Ag3KS2Se2Zr (Cmm2) / r²SCAN / mean separation ⟨d⟩ between sulfur and its 5 closest neighbors 2.643 Å
ordered LaPSe0.875S0.125 (Pm) / r²SCAN / mean separation ⟨d⟩ between sulfur and its 5 closest neighbors 3.045 Å / mean separation ⟨d⟩ between selenium and its 5 closest neighbors 3.039 Å